Relaxed structures from a DFT study of Co on W's site at the 1/2⟨111⟩ edge dislocation in W (Im-3m)

They can include metastable forms and reference structures, such as a clean host or a free molecule. Learned potentials proposed many of the starting structures, and made any amorphous part.

The defect in the dipole's cell (CoW608), relaxed in PBEsol with the first 429 atoms held:
609
Lattice="39.8148 0 0 0.4843 31.2347 -2.5757 0 0 7.7272" pbc="T T T"
W 19.298 15.622 -1.289
W 0.711 15.689 -1.291
W 3.355 15.82 -1.294
W 16.659 15.759 -1.286
W 6.01 15.929 -1.294
W 14.012 15.882 -1.284
W 8.679 15.984 -1.291
W 11.351 15.967 -1.287
W 3.272 20.339 -1.292
W 16.762 20.297 -1.286
W 5.967 20.417 -1.292
W 11.377 20.444 -1.288
W 14.076 20.389 -1.286
W 8.672 20.455 -1.29
W 3.152 24.807 -1.289
W 16.925 24.777 -1.291
W 5.909 24.88 -1.291
W 8.663 24.918 -1.29
W 11.415 24.911 -1.289
W 14.168 24.861 -1.289
W 19.92 29.047 -1.291
W 40.011 29.091 -1.287
W 3.028 29.21 -1.289
W 17.08 29.177 -1.29
W 5.849 29.31 -1.29
W 14.257 29.289 -1.29
W 8.653 29.368 -1.291
W 11.45 29.361 -1.29
W 5.374 9.097 -0.057
W 7.901 9.272 -0.063
W 0.574 0.068 -0.001
W 17.627 0.074 -0.002
W 3.426 0.197 -0.001
W 14.772 0.211 -0.003
W 6.273 0.311 -0.003
W 11.928 0.324 0
W 9.102 0.365 -0.002
W 26.237 4.12 -0.001
W 29.012 4.095 0
W 31.789 4.123 0.001
W 23.455 4.192 0
W 34.573 4.195 0
W 20.657 4.295 0.002
W 37.372 4.295 -0.003
W 0.37 4.408 -0.006
W 17.84 4.415 0.005
W 3.21 4.536 -0.01
W 14.991 4.553 0.006
W 6.105 4.687 -0.01
W 12.079 4.715 -0.001
W 9.093 4.819 0
W 23.569 8.638 -0.002
W 26.292 8.576 -0.002
W 29.019 8.553 -0.001
W 31.748 8.574 0.001
W 34.474 8.634 0.002
W 20.855 8.729 0.001
W 37.193 8.722 -0.002
W 18.154 8.838 0.008
W 39.901 8.827 -0.008
W 2.76 8.949 -0.023
W 15.489 8.968 0.026
W 10.375 9.293 0.041
W 37.052 13.234 0.002
W 21.007 13.252 -0.003
W 18.364 13.384 -0.001
W 39.701 13.363 0
W 2.523 13.502 -0.004
W 15.731 13.528 0.002
W 5.157 13.643 -0.005
W 7.801 13.742 -0.004
W 13.098 13.666 0.002
W 10.452 13.753 0
W 18.472 17.949 0.001
W 2.43 18.047 -0.005
W 5.097 18.148 -0.005
W 15.82 18.071 0.002
W 7.779 18.21 -0.003
W 10.468 18.217 0
W 13.151 18.166 0.002
W 18.644 22.481 -0.005
W 2.308 22.552 -0.002
W 5.031 22.632 -0.004
W 15.933 22.578 -0.001
W 7.758 22.681 -0.003
W 10.486 22.687 -0.001
W 13.212 22.651 0
W 18.875 26.91 -0.005
W 2.158 26.983 0
W 16.072 27.02 -0.002
W 4.952 27.076 -0.002
W 7.733 27.134 -0.003
W 10.508 27.145 -0.002
W 13.285 27.104 -0.001
W 21.919 31.124 0
W 36.119 31.087 -0.002
W 38.972 31.217 -0.001
W 12.895 9.13 0.063
W 7.845 6.914 1.249
W 25.276 1.925 1.288
W 28.078 1.872 1.288
W 30.875 1.887 1.288
W 22.458 2.027 1.288
W 33.685 1.962 1.288
W 36.509 2.071 1.286
W 19.623 2.152 1.289
W 39.346 2.193 1.285
W 2.385 2.325 1.284
W 16.77 2.29 1.288
W 13.895 2.44 1.286
W 5.261 2.468 1.286
W 8.141 2.579 1.282
W 11.014 2.568 1.288
W 28.098 6.325 1.287
W 30.85 6.332 1.288
W 22.591 6.436 1.289
W 25.346 6.362 1.287
W 33.605 6.383 1.288
W 19.829 6.534 1.292
W 36.365 6.465 1.286
W 17.058 6.646 1.3
W 39.13 6.564 1.281
W 2.091 6.674 1.271
W 4.908 6.789 1.259
W 14.248 6.765 1.31
W 11.331 6.902 1.325
W 25.418 10.831 1.284
W 28.12 10.79 1.286
W 30.826 10.796 1.288
W 33.528 10.847 1.29
W 22.728 10.913 1.284
W 36.219 10.936 1.29
W 20.054 11.022 1.287
W 38.894 11.047 1.287
W 17.401 11.149 1.293
W 1.731 11.175 1.279
W 4.355 11.326 1.27
W 14.775 11.3 1.302
W 6.958 11.479 1.267
W 9.565 11.543 1.288
W 12.173 11.461 1.306
W 20.178 15.576 1.285
W 1.592 15.734 1.284
W 17.539 15.714 1.289
W 14.896 15.844 1.292
W 4.239 15.86 1.281
W 12.24 15.945 1.29
W 6.899 15.955 1.283
W 9.57 15.986 1.287
W 1.483 20.271 1.284
W 17.653 20.261 1.288
W 4.169 20.369 1.283
W 6.868 20.435 1.285
W 12.278 20.431 1.289
W 14.973 20.361 1.29
W 9.574 20.457 1.287
W 1.309 24.746 1.289
W 17.845 24.745 1.283
W 4.072 24.835 1.286
W 15.086 24.836 1.286
W 6.828 24.898 1.285
W 9.58 24.921 1.286
W 12.332 24.899 1.287
W 20.871 29.001 1.285
W 38.115 29.006 1.289
W 1.141 29.131 1.288
W 18.025 29.135 1.285
W 3.97 29.246 1.286
W 6.786 29.336 1.285
W 12.383 29.343 1.285
W 15.196 29.255 1.286
W 9.586 29.374 1.285
W 3.644 8.994 2.544
W 6.228 9.16 2.504
W 8.746 9.3 2.54
W 18.579 0.028 2.575
W 1.525 0.112 2.575
W 4.377 0.238 2.574
W 15.724 0.166 2.573
W 7.218 0.338 2.571
W 12.874 0.291 2.574
W 10.042 0.362 2.574
W 27.163 4.106 2.575
W 29.937 4.099 2.576
W 32.716 4.143 2.576
W 24.384 4.164 2.575
W 35.505 4.226 2.575
W 21.591 4.258 2.577
W 38.308 4.331 2.572
W 1.313 4.449 2.568
W 18.781 4.373 2.579
W 15.946 4.505 2.583
W 4.167 4.583 2.566
W 7.089 4.737 2.574
W 13.058 4.661 2.581
W 10.076 4.81 2.566
W 24.476 8.614 2.573
W 27.2 8.563 2.574
W 29.928 8.555 2.576
W 32.656 8.59 2.577
W 21.758 8.696 2.575
W 35.381 8.661 2.577
W 19.052 8.8 2.581
W 38.098 8.755 2.572
W 0.982 8.865 2.564
W 16.375 8.921 2.593
W 13.754 9.07 2.625
W 11.222 9.255 2.642
W 21.891 13.211 2.572
W 19.244 13.339 2.574
W 37.936 13.276 2.577
W 0.766 13.408 2.574
W 16.608 13.479 2.577
W 3.401 13.55 2.571
W 13.976 13.623 2.578
W 6.037 13.683 2.571
W 11.336 13.732 2.577
W 8.685 13.758 2.573
W 19.353 17.905 2.576
W 0.66 17.966 2.572
W 16.705 18.033 2.577
W 3.317 18.084 2.57
W 14.043 18.138 2.578
W 5.99 18.174 2.571
W 8.675 18.219 2.573
W 11.364 18.205 2.576
W 16.838 22.548 2.574
W 3.215 22.581 2.572
W 14.12 22.63 2.576
W 5.939 22.653 2.572
W 8.667 22.688 2.573
W 11.395 22.68 2.575
W 19.814 26.871 2.57
W 40.102 26.911 2.577
W 3.09 27.016 2.574
W 17.005 26.986 2.572
W 5.88 27.1 2.573
W 8.658 27.144 2.573
W 11.433 27.137 2.574
W 14.212 27.08 2.574
W 22.871 31.078 2.576
W 37.07 31.13 2.574
W 20.015 31.216 2.575
W 3.022 6.712 3.841
W 5.87 6.835 3.829
W 5.223 11.382 3.842
W 7.826 11.514 3.846
W 26.212 1.9 3.864
W 29.01 1.869 3.864
W 31.81 1.906 3.864
W 23.399 1.989 3.863
W 34.625 1.996 3.863
W 20.57 2.109 3.864
W 37.454 2.111 3.861
W 0.48 2.236 3.86
W 17.724 2.243 3.864
W 3.342 2.372 3.86
W 14.856 2.39 3.862
W 6.223 2.512 3.862
W 11.973 2.532 3.86
W 9.099 2.584 3.859
W 26.263 6.345 3.862
W 29.015 6.322 3.863
W 31.768 6.345 3.864
W 23.51 6.408 3.863
W 34.524 6.407 3.863
W 20.75 6.499 3.866
W 37.286 6.497 3.86
W 0.238 6.599 3.854
W 17.984 6.607 3.872
W 15.193 6.724 3.884
W 8.96 6.919 3.85
W 12.319 6.864 3.899
W 26.318 10.813 3.861
W 29.022 10.786 3.862
W 31.728 10.808 3.864
W 23.624 10.882 3.859
W 34.427 10.874 3.866
W 20.943 10.983 3.861
W 37.113 10.971 3.865
W 18.283 11.105 3.866
W 39.78 11.088 3.86
W 2.609 11.222 3.852
W 15.648 11.246 3.874
W 13.041 11.413 3.883
W 10.437 11.53 3.874
W 39.646 15.643 3.862
W 18.419 15.668 3.863
W 2.473 15.778 3.858
W 15.778 15.802 3.867
W 5.124 15.897 3.857
W 13.127 15.916 3.867
W 7.788 15.974 3.86
W 10.46 15.981 3.864
W 18.542 20.222 3.863
W 2.377 20.306 3.859
W 15.868 20.331 3.865
W 5.068 20.395 3.859
W 7.77 20.447 3.861
W 13.178 20.412 3.865
W 10.476 20.453 3.863
W 18.767 24.71 3.857
W 2.231 24.778 3.863
W 16.005 24.808 3.861
W 4.99 24.859 3.861
W 7.746 24.911 3.861
W 10.498 24.919 3.862
W 13.25 24.882 3.862
W 39.063 29.049 3.864
W 18.971 29.092 3.86
W 2.086 29.171 3.863
W 16.137 29.217 3.861
W 4.91 29.28 3.861
W 13.319 29.319 3.861
W 7.72 29.356 3.861
W 10.518 29.371 3.861
W 16.676 0.12 5.149
W 5.325 0.277 5.149
W 13.822 0.253 5.149
W 8.161 0.356 5.148
W 36.438 4.259 5.149
W 39.246 4.369 5.146
W 2.259 4.491 5.142
W 5.133 4.634 5.141
W 11.078 4.768 5.137
W 25.384 8.593 5.149
W 39.001 8.79 5.146
W 1.873 8.905 5.135
W 4.513 9.043 5.108
W 7.064 9.223 5.073
W 22.777 13.173 5.147
W 20.125 13.295 5.148
W 1.645 13.455 5.149
W 4.278 13.598 5.146
W 6.918 13.717 5.147
W 1.544 18.008 5.147
W 4.206 18.118 5.146
W 6.884 18.195 5.147
W 17.742 22.515 5.148
W 4.122 22.608 5.147
W 6.848 22.669 5.148
W 17.939 26.949 5.147
W 6.806 27.119 5.148
W 9.583 27.148 5.149
W 15.141 27.052 5.149
W 39.438 0.025 5.15
W 2.475 0.155 5.151
W 10.984 0.347 5.151
W 25.311 4.14 5.151
W 28.088 4.098 5.151
W 30.863 4.108 5.152
W 22.524 4.224 5.152
W 33.644 4.167 5.151
W 19.72 4.334 5.154
W 16.896 4.459 5.158
W 14.028 4.606 5.156
W 8.095 4.783 5.159
W 28.11 8.556 5.15
W 30.838 8.562 5.152
W 33.565 8.611 5.153
W 22.663 8.666 5.15
W 36.287 8.69 5.151
W 19.952 8.763 5.154
W 17.263 8.878 5.163
W 14.616 9.017 5.187
W 12.057 9.2 5.225
W 9.556 9.3 5.156
W 38.819 13.319 5.152
W 17.486 13.431 5.151
W 14.854 13.577 5.154
W 12.218 13.703 5.154
W 9.568 13.762 5.15
W 17.589 17.992 5.153
W 14.932 18.106 5.154
W 9.572 18.221 5.15
W 12.259 18.189 5.153
W 1.403 22.52 5.151
W 15.027 22.606 5.151
W 9.577 22.69 5.15
W 12.304 22.668 5.151
W 1.223 26.947 5.152
W 4.022 27.047 5.15
W 12.358 27.123 5.15
W 23.822 31.034 5.152
W 20.968 31.17 5.151
W 38.021 31.173 5.15
W 27.145 1.883 6.44
W 29.943 1.875 6.44
W 32.746 1.932 6.439
W 24.338 1.955 6.439
W 35.567 2.032 6.438
W 21.515 2.067 6.44
W 18.675 2.197 6.44
W 38.399 2.151 6.436
W 1.431 2.28 6.436
W 15.814 2.339 6.439
W 4.301 2.42 6.437
W 12.933 2.49 6.436
W 7.182 2.55 6.436
W 10.057 2.582 6.439
W 27.181 6.332 6.438
W 29.933 6.325 6.439
W 24.428 6.383 6.439
W 32.686 6.362 6.44
W 35.444 6.435 6.438
W 21.671 6.467 6.441
W 38.208 6.53 6.435
W 1.163 6.636 6.426
W 18.907 6.569 6.446
W 3.961 6.749 6.413
W 6.849 6.882 6.393
W 27.219 10.799 6.437
W 29.924 10.788 6.439
W 32.629 10.825 6.441
W 21.835 10.947 6.436
W 24.52 10.855 6.435
W 35.324 10.903 6.442
W 38.005 11.008 6.439
W 0.849 11.131 6.433
W 19.167 11.063 6.44
W 16.523 11.196 6.447
W 3.483 11.273 6.424
W 6.089 11.435 6.417
W 8.694 11.537 6.429
W 16.128 6.685 6.456
W 13.293 6.811 6.466
W 10.273 6.922 6.451
W 13.906 11.357 6.457
W 11.304 11.501 6.455
W 29.916 19.697 -1.285
W 27.317 19.766 -1.311
W 32.514 19.802 -1.265
W 24.716 19.909 -1.309
W 35.115 19.966 -1.272
W 22.09 20.057 -1.298
W 37.747 20.113 -1.282
W 0.591 20.235 -1.29
W 19.436 20.184 -1.29
W 28.247 24.299 -1.324
W 25.29 24.443 -1.318
W 34.614 24.487 -1.262
W 22.467 24.559 -1.307
W 37.423 24.605 -1.275
W 0.386 24.713 -1.285
W 19.689 24.672 -1.297
W 28.535 28.649 -1.291
W 31.393 28.667 -1.282
W 25.658 28.76 -1.286
W 34.274 28.805 -1.288
W 22.776 28.909 -1.29
W 37.155 28.959 -1.287
W 31.7 24.321 -1.249
W 26.594 22.072 -0.074
W 29.023 13.026 -0.002
W 31.712 13.047 0.002
W 23.665 13.143 -0.005
W 26.338 13.06 -0.004
W 34.389 13.125 0.004
W 29.033 17.49 0.001
W 31.685 17.516 0.002
W 26.39 17.56 -0.002
W 34.32 17.644 0.006
W 23.755 17.683 -0.005
W 21.119 17.819 -0.002
W 36.953 17.787 0.003
W 39.592 17.924 -0.002
W 29.091 21.937 -0.031
W 24.012 22.24 -0.032
W 34.081 22.193 0.05
W 36.719 22.337 0.018
W 21.348 22.368 -0.013
W 39.406 22.453 0.005
W 30.457 26.4 0.005
W 27.497 26.475 0.006
W 33.431 26.586 0.006
W 24.553 26.65 -0.01
W 36.323 26.747 0.009
W 21.695 26.786 -0.009
W 39.16 26.872 0.003
W 27.612 30.895 -0.002
W 30.433 30.876 0.001
W 24.771 30.994 0
W 33.262 30.955 0.003
W 31.542 21.998 0.125
W 26.25 24.404 1.245
W 25.472 15.338 1.281
W 28.136 15.267 1.285
W 30.807 15.269 1.289
W 33.475 15.343 1.293
W 22.822 15.45 1.283
W 36.124 15.465 1.291
W 38.766 15.598 1.288
W 28.194 19.738 1.286
W 30.781 19.732 1.298
W 25.591 19.865 1.27
W 33.375 19.86 1.317
W 22.971 20.013 1.275
W 35.986 20.021 1.301
W 20.324 20.142 1.284
W 38.63 20.155 1.291
W 29.383 24.213 1.322
W 32.702 24.382 1.335
W 23.401 24.522 1.265
W 35.559 24.528 1.309
W 20.614 24.635 1.277
W 38.352 24.643 1.298
W 29.487 28.64 1.287
W 26.616 28.717 1.287
W 32.351 28.705 1.291
W 23.732 28.861 1.286
W 35.239 28.861 1.288
W 27.531 22.061 2.482
W 24.92 22.198 2.529
W 27.232 13.042 2.572
W 29.919 13.025 2.576
W 24.554 13.11 2.571
W 32.606 13.068 2.579
W 35.279 13.157 2.579
W 27.269 17.524 2.573
W 29.917 17.488 2.576
W 24.632 17.639 2.569
W 32.563 17.557 2.578
W 35.197 17.691 2.58
W 21.997 17.775 2.572
W 37.831 17.834 2.576
Co 29.918 21.756 2.59
W 34.928 22.249 2.611
W 22.254 22.328 2.556
W 19.553 22.443 2.569
W 37.602 22.379 2.588
W 0.495 22.487 2.578
W 28.484 26.425 2.583
W 31.451 26.451 2.575
W 25.519 26.6 2.565
W 34.402 26.646 2.584
W 22.644 26.743 2.566
W 37.273 26.791 2.582
W 28.553 30.878 2.574
W 31.373 30.894 2.579
W 25.721 30.955 2.575
W 34.211 30.994 2.577
W 32.302 22.104 2.666
W 26.455 19.814 3.832
W 23.847 19.965 3.846
W 30.619 24.214 3.849
W 27.208 24.351 3.813
W 24.337 24.484 3.836
W 21.538 24.597 3.848
W 26.358 15.307 3.858
W 29.028 15.26 3.862
W 31.698 15.287 3.866
W 23.704 15.41 3.858
W 34.358 15.381 3.87
W 21.061 15.535 3.861
W 37.005 15.508 3.866
W 29.049 19.715 3.857
W 31.636 19.768 3.867
W 34.239 19.918 3.879
W 21.208 20.101 3.855
W 36.864 20.068 3.872
W 39.515 20.196 3.863
W 33.664 24.446 3.898
W 36.493 24.568 3.88
W 39.276 24.678 3.869
W 30.44 28.646 3.868
W 27.577 28.675 3.861
W 24.693 28.812 3.863
W 33.314 28.755 3.865
W 36.199 28.911 3.864
W 21.82 28.956 3.861
W 28.278 21.965 5.032
W 28.126 13.029 5.149
W 25.445 13.083 5.147
W 28.148 17.494 5.15
W 25.51 17.598 5.144
W 22.876 17.729 5.146
W 25.751 22.139 5.087
W 23.131 22.284 5.125
W 20.453 22.405 5.141
W 29.477 26.391 5.149
W 26.495 26.544 5.149
W 23.595 26.698 5.14
W 20.753 26.829 5.144
W 26.667 30.922 5.15
W 30.816 13.034 5.153
W 33.498 13.093 5.155
W 36.166 13.195 5.155
W 30.8 17.501 5.152
W 33.44 17.601 5.152
W 36.074 17.739 5.155
W 20.238 17.864 5.151
W 38.71 17.879 5.15
W 30.722 21.942 5.213
W 33.224 22.132 5.211
W 35.831 22.293 5.174
W 38.508 22.417 5.158
W 32.436 26.511 5.151
W 35.367 26.699 5.16
W 38.218 26.833 5.156
W 29.492 30.87 5.151
W 32.316 30.92 5.155
W 35.161 31.037 5.152
W 27.246 15.286 6.435
W 29.918 15.256 6.439
W 32.587 15.313 6.443
W 24.587 15.372 6.434
W 35.242 15.421 6.443
W 21.941 15.492 6.435
W 37.886 15.553 6.441
